Calculated properties

- CrO2 (Pbcn): r2SCAN+U harmonic heat capacity per volume at 298 K by r2SCAN+U 3.19 MJ/(m³·K)